First-principles data

Within DFT (PBEsol), a neutral Ta-site vacancy (next to 1 Ta and 7 W) in orthorhombic Ta3W13 in Amm2 (32-atom cell) is found to have a D(E) averaged from about 0.4 eV below to about 0.4 eV above EF of 0.504 states/eV per atom.
trigonal AlFS in P3m1 was studied in r2SCAN+D3(BJ), where its average volume per atom equals 18.9 A^3/atom.
Within MS-PBEl, a neutral Yb vacancy in YbMgSn in P31m (27-atom cell) (remark: 4f levels left out) is found to have a calculated HOMO-LUMO gap of 0.000 eV.
Within rev-vdW-DF2, a (100) film of ScCoC2 (about 12 Å thick, with Ir for the outermost Co) is found to have a work function of 4.59 eV.
Within r2SCAN+rVV10, the (0001) surface of CoAl3 in P63/mmc (15.0 Å film) is found to have a surface energy σ of 1.91 J/m².
tetragonal CuGa2Te4 in I-42m was studied in DFT (PBEsol), where its D(E) averaged from about 0.2 eV below to about 0.2 eV above EF equals 0.457 states/eV per atom.
the orthorhombic AuSiY (001) surface in Pnma (11.6 Å film) was studied in HSE06 hybrid DFT, where its calculated bandgap equals 0.00 eV.
tetragonal Pd4Si2Sr in P4_2/mnm was studied in DFT-LDA (remark: doubtful: it includes the strain energy of another functional's geometry), where its formation energy per atom equals -0.76 eV/atom.